First-principles data

Formula  Case  Functional  Remark  Result
wurtzite-structure (B4) CoO(0001) with 5.7 bridging OH per nm², standing in for the native oxide of cobalt  MoO2Cl2 adsorbed on a full inhibitor layer of aniline (bound by aniline + OH* → C6H6N* + H2O; 3.6 per nm²), A = 1.40 nm² per cell  r²SCAN+rVV10  not checked against measurements; includes a rearrangement of the surface  ΔE_ads for the molecularly adsorbed state (negative = stable) -1.95 eV
W(110) (clean surface)  reaction Mo(C6H6)2 → C12H11Mo* + H* (by C-H scission) at a full inhibitor layer of aniline (bound by aniline → C6H6N* + ½ H2; 2.7 per nm²), at a gas pressure of 10 Pa, in a 1.48 nm² simulation cell  transition-state theory on rev-vdW-DF2//r²SCAN+rVV10  not checked against measurements; a structure isn't fully relaxed; the inhibitors move aside, over an unknown barrier; with estimated vibrations  log10 of the reactive sticking probability at 250 °C -8.9
bare Cu(100)  reaction Hf(NMe2)4 → C8H23HfN4* + H* (by C-H scission; Hf(NMe2)4 = tetrakis(dimethylamido)hafnium) at a full inhibitor layer of aniline (bound by aniline → C6H6N* + ½ H2; 3.9 per nm²), 1.01 nm² cell  r²SCAN+rVV10  -  atoms-in-molecules (AIM) charge of the reacting Cu atom at the transition state 0.08 e; atoms-in-molecules (AIM) charge of the reacting C atom at the transition state 0.59 e; atoms-in-molecules (AIM) charge of the reacting H atom at the transition state -0.20 e
Ru(0001), with a quarter layer of O in hcp hollows (2×2)  reaction [C2H6N]* + Ru(EtCp)2 → EtCp* + [C2H6N]Ru(EtCp) (Ru(EtCp)2 = bis(ethylcyclopentadienyl)ruthenium) at a full inhibitor layer of (dimethylamino)trimethylsilane (bound by SiMe3(NMe2) → SiC3H9* + C2H6N*; 1.1 per nm²), 1.76 nm² cell  optB88-vdW//r²SCAN+rVV10  not checked against measurements; a lower path may exist; a structure isn't fully relaxed; from a constrained structure, not a true saddle  transition-state energy relative to the separated reactants 2.22 eV; barrier height measured from the adsorbed state 3.38 eV
a-MoO3 with 4.1 OH/nm² (Mo native oxide model)  reaction Ru(EtCp)2 → C14H17Ru* + H* (by C-H scission; Ru(EtCp)2 = bis(ethylcyclopentadienyl)ruthenium) at a full inhibitor layer of 3-hexyne (bound by hexyne + H* → C6H11*; 2.7 per nm²), at a gas pressure of 10 Pa, in a 1.46 nm² simulation cell  transition-state theory on rev-vdW-DF2//r²SCAN+rVV10  not checked against measurements; a higher saddle may lie on the way; its electronic state is in doubt; no saddle was found; one patch of a glass that a learned potential made; the products lie above the transition state; with estimated vibrations  base-10 logarithm of the per-site forward rate in s⁻¹ at 250 °C, assuming no reverse reaction -2.2
methylated amorphous SiO2 (a model of SiOCH), with 2.8 Si-CH3 and 1.4 OH per nm², carrying the product of O-H* + Ru(dmpd)2 → O-Ru(dmpd)* + Hdmpd  reaction Ru(dmpd)* + H2 → RuH(dmpd)* + H* (with that H on an atom that held the fragment), A = 1.45 nm² per cell  r²SCAN+rVV10  not checked against measurements; one patch of a glass that a learned potential made; the precursor's own reaction is doubtful; the slab may have a lower form  barrier height measured from the adsorbed state 1.01 eV; transition-state energy relative to the separated reactants 0.47 eV; reaction energy from the separated reactants to the adsorbed products 0.37 eV
β-Si3N4(0001) terminated with 6.0 Cl/nm² and 6.0 NH/nm²  tetrakis(dimethylamido)hafnium adsorbed, A = 1.50 nm² per cell  transition-state theory on ωB97M-V//r²SCAN+rVV10  not checked against measurements  log10 of the rate coefficient for molecular desorption in s⁻¹ at 150 °C 12.1
hydroxylated hexagonal La2O3(0001), with 10.0 OH per nm²  MoO2Cl2 adsorbed on a full inhibitor layer of butanethiol (bound by BuSH + OH* → C4H9S* + H2O; 5.8 per nm²), less one molecule per cell,, 1.20 nm² cell, gas at 10 Pa  transition-state theory on optB88-vdW//r²SCAN+rVV10  not checked against measurements; the slab has a lower form; the surface has many forms, and lower ones may exist; with estimated vibrations  log10 θeq of the intact molecule at 400 °C, neglecting reactions -8.1
amorphous WO3 with 4.1 OH per nm² (a model of tungsten's native oxide), carrying the product of O-H* + Ru(EtCp)(NC4H4) → O-Ru(EtCp)* + pyrrole  reaction Ru(EtCp)* + H2 → RuH* + EtCpH, 1.46 nm² cell  optB88-vdW//r²SCAN+rVV10  not checked against measurements; a lower path may exist; one patch of a glass that a learned potential made; the reference surface relaxed to a lower form  transition-state energy relative to the separated reactants 0.95 eV
amorphous Al2O3 surface bearing 7.2 OH groups per nm²  reaction MoCl5 → MoCl4* + Cl* at a full inhibitor layer of octylphosphonic acid (bound by OctPO3H2 → OctPO3H2*; 4.5 per nm²), less one molecule per cell,, at a gas pressure of 10 Pa, in a 1.11 nm² simulation cell  transition-state theory on rev-vdW-DF2//r²SCAN+rVV10  not checked against measurements; an unconfirmed saddle; one patch of a glass that a learned potential made; the reference layer relaxed to a lower form; the slab has a lower form; with estimated vibrations  log10 of the first-order rate constant for reaction of the adsorbed species, in s⁻¹, at 400 °C -4.4
Cu native-oxide surrogate, Cu2O(100) with 5.6 bridging OH per square nanometer  reaction O-[C6H11]* + Ru(EtCp)2 → O-Ru(EtCp)* + [C6H11]EtCp (Ru(EtCp)2 = bis(ethylcyclopentadienyl)ruthenium) at a full inhibitor layer of 3-hexyne (bound by hexyne + H* → C6H11*; 2.8 per nm²), at a gas pressure of 10 Pa, in a 1.43 nm² simulation cell  transition-state theory on HSE06-D3(BJ)//r²SCAN+rVV10  not checked against measurements; from a constrained structure, not a true saddle; with estimated vibrations  log10 of the first-order rate constant for reaction of the adsorbed species, in s⁻¹, at 250 °C -40.7
clean TiN(100) surface  reaction 2 PC4H10O3* → PC4H10O2* + PC4H9O3* + HO* at a full inhibitor layer of butylphosphonic acid (bound by BuPO3H2 → PC4H10O3* + ½ H2; 5.6 per nm²), A = 1.78 nm² per cell  r²SCAN+rVV10  -  atoms-in-molecules (AIM) charge of the reacting Ti atom at the transition state 1.97 e; atoms-in-molecules (AIM) charge of the reacting P atom at the transition state 2.38 e; atoms-in-molecules (AIM) charge of the reacting O atom at the transition state -1.13 e